Calculated properties

HSE06 ΔSCF on r²SCAN geometries run on Si, (Au(Si)–Sn(Si)) defect complex, charge -1, atom: Au with 3 Si at 2.36 Å and 1 Sn at 2.64 Å, part of the defect (remark: such values missed their lab check, which had only other elements; the reference defect: the ground state's spin is unsure; one k-point can split like atoms by about 0.3 eV; the frozen core may make Au's shifts too large) finished: Au 4f core-level shift with respect to Au_Si in the -1 charge state = -0.20 eV
PBEsol ΔSCF on r²SCAN geometries run on alpha-quartz SiO₂ (P3₂21, No. 154), Auᵢ, charge +1, atom: Au with 2 O at 2.07 Å, part of the defect (remark: such values missed their lab check, which had only other elements; the frozen core may make Au's shifts too large) finished: Au 4f core-level shift with respect to Au_Si in the -3 charge state = 5.24 eV